Calculated properties

A 2D form of chromium oxide bromide was studied in HSE, where its electron affinity χ equals 3.94 eV.